Computed values

formula  space group  method  result
Sr2NiRhIn4  Amm2  r²SCAN  Fermi-level density of states 0.47 per eV per atom
SrAu2SiSe4  I222  r2SCAN+rVV10  computed minimum vertical gap between the valence and conduction bands 1.33 eV; computed SOC-corrected band gap 0.87 eV
F4O3P2  Pcca  r2SCAN+rVV10 shifted to the HSE06 gap  direct optical absorption onset E_onset at 1 μm⁻¹ 7.93 eV; computed absorption threshold measured from the band-gap energy 0.12 eV; direct optical absorption onset E_onset at 10 μm⁻¹ 10.22 eV; direct absorption coefficient at 589 nm 0.00 per μm; theoretical maximum power conversion efficiency of a 0.5 μm thick solar cell from direct absorption 0.0 %
Co8In  I4/mmm  r²SCAN  intensity reflection coefficient at 450 nm 55 %; intensity reflection coefficient at 550 nm 68 %; intensity reflection coefficient at 633 nm 68 %; intensity reflection coefficient at 650 nm 68 %
GaNbRh  P-6m2  r²SCAN  Nb 4d projected DOS at the Fermi level (states/eV per Nb atom) 0.66; Rh 4d projected DOS at the Fermi level (states/eV per Rh atom) 0.31; Ga 4s projected DOS at the Fermi level (states/eV per Ga atom) 0.017; Ga 4p projected DOS at the Fermi level (states/eV per Ga atom) 0.19
AuCaSi3Y  Fmmm  r²SCAN  CIELAB lightness 73; a* 0.00; CIE b* -2; C* (CIELAB color) 2
IrLaP  I41md  r²SCAN  ħω_p (intraband, unscreened) 3.17 eV; smallest principal Drude plasma energy ħω_p 2.88 eV; lowest volume plasmon energy E_p 14.73 eV; solar absorptance α_s (opaque) 51 %; fraction of daylight transmitted by a 10-nm-thick film 27 %; energy width ΔE of the hyperbolic window 0.00 eV
Sr3Al2N4  C2/c  r²SCAN  main component V_zz of the EFG tensor at Al 1.20 ×10²¹ V/m²; η of the EFG at Al 0.65; unsigned quadrupole coupling constant (QCC) of Al 4.27 MHz; highest zero-field quadrupole resonance frequency of the Al nuclei 1.20 MHz
Pt3Ga2Bi  Cmcm  r²SCAN  CIELAB lightness 81; a* 1; CIE b* 4; C* (CIELAB color) 4
Ba3Ga2O8Sc  C2/m  r²SCAN  m_h* along b 1.1 m_e; m_h* (∥ a) 2.6 m_e; hole effective mass perpendicular to the ab plane 36 m_e
Al5CuTe8  F-43m  r2SCAN + SOC  spin splitting ΔE_VB 1 meV; spin splitting of the conduction band 0.00 meV
Ir2La2NiScSn3  Amm2  r²SCAN  interband contribution to ε_2 at 3 eV 18; interband contribution to ε_2 at 5 eV 9.9
AsK2P2  Fmmm  HSE06  computed energy gap 1.15 eV
ordered Ba0.75Sr0.25O  Cmmm  r²SCAN  valence-band separation E_v1 − E_v2 0.00 eV
La3IrAu  Pnma  r²SCAN  d_NN(La–Ir) 2.75 Å; d_NN(La–Au) 3.17 Å
Ba2FeO6Ti  Fm-3m  r2SCAN+U shifted to the HSE06 gap  direct absorption coefficient at 589 nm 38 per μm; theoretical maximum power conversion efficiency of a 0.5 μm thick solar cell from direct absorption 20.9 %
BiCuTeO6  P42nm  r2SCAN+U  d_NN(Te–O) 1.92 Å; d_NN(Cu–O) 2.03 Å; d_NN(Bi–O) 2.16 Å
CaLa2CBi  P4/mmm  r2SCAN+rVV10  unsigned quadrupole coupling constant (QCC) of Bi 107 MHz; highest zero-field quadrupole resonance frequency of the Bi nuclei 17.8 MHz
Ca2F2O2  C2/m  r²SCAN  O 2p orbital occupancy per atom 4.7; mean energy of the filled oxygen 2p states measured from the valence band edge -3.23 eV; F 2p orbital occupancy per atom 5.8; mean energy of the filled fluorine 2p states measured from the valence band edge -4.49 eV
C2GaPV4  P-6m2  r²SCAN  B_0 205 GPa
AgInTe3Ti  P21/m  r2SCAN+rVV10  volume 27.1 Å³/atom
Na2PdSe2  Cmc21  r2SCAN + SOC  electronic band gap at the r2SCAN+SOC level 0.90 eV
ordered Na2Se0.5S0.5  I41/amd  r2SCAN+rVV10  main component V_zz of the EFG tensor at S 0.23 ×10²¹ V/m²; η of the EFG at S 0.00; unsigned quadrupole coupling constant (QCC) of S 0.391 MHz; highest zero-field quadrupole resonance frequency of the S nuclei 0.196 MHz
Cs2TiI6  Fm-3m  r2SCAN+rVV10  effective mass of electrons 2.00 m_e